Calculations on La substituting for Hf complexed with N substituting for O (La_Hf–N_O) in hafnium zirconate (HfZrO4) [No. 7] (polar orthorhombic phase, Hf and Zr in alternate (001) planes, charge +2, on the O site with 2 Hf at 2.12 to 2.24 Å and 2 Zr at 2.15 to 2.26 Å, atom: O with 1 Hf at 2.08 Å, 2 Zr at 2.12 to 2.22 Å, 1 La at 2.48 Å and 1 N at 2.66 Å, 2.5 Å from the defect) with DFT (r2SCAN) yield an O Bader charge q (ground state) of -1.33 e and a Bader charge difference Δq of O (defective minus pristine crystal) of 0.01 e.

Calculations on an O vacancy with added N near the interface of HfO2/SiO2 on Si0.75Ge0.25(001) strained to Si (in amorphous SiO2, 0.1 Å from interface 1, where SiO2 meets the top (001) surface of Si0.75Ge0.25) with hybrid DFT (HSE06) (remark: one site in one model; shallow levels aren't counted) yield a most stable defect charge state with the Fermi energy at the valence-band maximum of Si0.75Ge0.25 of 0.00 e and a lowest-energy charge state with the Fermi level at the Si0.75Ge0.25 CBM of -1 e.

Calculations on Sc substituting for Si complexed with antisite Si on the C sublattice (Sc_Si–Si_C) in 4H-carborundum (ground-state structure at each charge state q) with DFT (r2SCAN) (remark: not checked against measurements) yield an Ω_rel for q = +3 with EF at the valence-band maximum of 11.5 Å3, a relaxation volume for q = +3, EF at the CBM of 12.5 Å3, a rate of change of the formation energy with equibiaxial tensile strain in (001), charge +3, Fermi level at the top of the valence band of -266 meV/%, a rate of change of the formation energy with uniaxial-stress tensile strain along [100], q = +3, Fermi energy at the valence band edge, lowest value over orientations of -166 meV/% and a strain coefficient of the formation energy (tension positive) for uniaxial loading along [100] with free lateral relaxation, most positive over orientations, charge +3, Fermi level at EV of 14 meV/%.

Calculations on Ge on P's site in zinc-blende InP [F-43m] (charge 0, spin 1/2, about C1 symmetry, nucleus: P with 4 In at 2.56 to 2.59 Å, 4.11 Å from the atom with the most spin) with r²SCAN on HSE06 geometries (remark: sensitive to the k-mesh) yield a spin density integrated over the atom's Voronoi cell of 0.069 electrons.